Within r2SCAN+U, Ba2NiF6 (P-3m1) is found to have an electron band mass of 29.00 m_e.